Computed values

PBEsol predicts that N substituting for C in Nb2CAs MAX phase [P63/mmc] (25% N) has a density of electronic states g(E) within roughly 0.4 eV on either side of the Fermi level of 0.389 states/eV per atom.
LDA predicts that Fe on the Co site in CoNiSi4 [P4/mmm, tetragonal] (sublattice concentration 1/4) has a density of electronic states g(E) within roughly 0.4 eV on either side of the Fermi level of 0.233 states/eV per atom.
r2SCAN predicts that Nb on the Zr site (site 1 of 3) in Zr5TiN6 [Pmmm, orthorhombic] (sublattice concentration 1/10) has a density of electronic states g(E) within roughly 0.4 eV on either side of the Fermi level of 0.356 states/eV per atom.
r²SCAN+SOC predicts that a neutral Li-on-Hg antisite defect in Hg3Li [P63/mmc, hexagonal] (periodic cell with 24 atoms) has a density of electronic states g(E) within roughly 0.4 eV on either side of the Fermi level of 0.302 states/eV per atom.
PBE predicts that AlB2-type YSi2 has a density of electronic states g(E) within roughly 0.4 eV on either side of the Fermi level of 0.522 states/eV per atom.
revPBE predicts that Cu substituting for Al in Al3Ir [P63/mmc] (1 in 36) has a density of electronic states g(E) within roughly 0.4 eV on either side of the Fermi level of 0.301 states/eV per atom.
PBEsol gives a neutral Li interstitial in 1T-TiSe2 [P-3m1] (under -3.6% of biaxial strain in the (0001) plane, 27-atom cell) a density of electronic states g(E) within roughly 0.4 eV on either side of the Fermi level of 0.366 states/eV per atom.
PBE+D3(BJ) predicts that MoReS2Se2 [P21/m, monoclinic] has a density of electronic states g(E) within roughly 0.4 eV on either side of the Fermi level of 0.404 states/eV per atom.
PBEsol gives Bi on the Ge site (site 2 of 7) in Ge7C [P3m1, trigonal] (14.3% Bi substitution) a density of electronic states g(E) within roughly 0.4 eV on either side of the Fermi level of 0.278 states/eV per atom.
PBE gives PtNi3Si4 [Pm, monoclinic] (ε_biaxial = -1.2%, strain plane (010) in the ordered-cell basis) a density of electronic states g(E) within roughly 0.4 eV on either side of the Fermi level of 0.288 states/eV per atom.
r²SCAN+SOC gives Sn on the As site in ordered ThAs0.25P0.75 [Im-3m, cubic] (sublattice concentration 1/4) a density of electronic states g(E) within roughly 0.4 eV on either side of the Fermi level of 0.690 states/eV per atom.
optB88-vdW predicts that VAs [P63/mmc, hexagonal] has a density of electronic states g(E) within roughly 0.4 eV on either side of the Fermi level of 0.887 states/eV per atom.